Simulation summary

Sr₅Zn₄Al (P4/mmm) by r2SCAN => reflectance at 450 nm 62 %, reflectance at 550 nm 62 %, reflectance at 633 nm 60 %, reflectance at 650 nm 59 %
Cr₂Pd₆Pt (Fmmm) by r2SCAN => total magnetic moment per atom 0.00 μB per atom
KFeCl4 (Pnna) by HSE06 => largest unsigned sphere-projected magnetic moment among iron sites 3.95 μB, largest unsigned sphere-projected magnetic moment among chlorine sites 0.14 μB
Ba₂VSe₃F₂ (Pnma) by r2SCAN shifted to the HSE06 gap => index of refraction for a-polarized light (589 nm) 2.54, refractive index at 589 nm for light polarized along b 2.53, n (E ∥ c, λ = 589 nm) 2.39
C₈H₁₂O₄ (P1̄) by r2SCAN+rVV10 => ⟨V_Bader⟩(C) 7.3 Å^3, ⟨V_Bader⟩(H) 5.7 Å^3, ⟨V_Bader⟩(O) 15.9 Å^3
HoBi₂O₄Br (P4/mmm) by HSE06 (remark: 4f levels left out) => calculated direct band gap 2.85 eV, calculated SOC-corrected band gap 2.14 eV, calculated minimum direct band gap with spin-orbit coupling 2.69 eV
Hf₃Rh₄Ge₂Si₂ (Immm) by r2SCAN => maximum ρλ over the transport axes 28.4 ×10⁻¹⁶ Ω m²
Pd₉CuBi₂ (P4/mmm) by r2SCAN => mean Bader charge on palladium atoms -0.19 e, mean Bader charge on copper atoms 0.27 e, mean Bader charge on bismuth atoms 0.72 e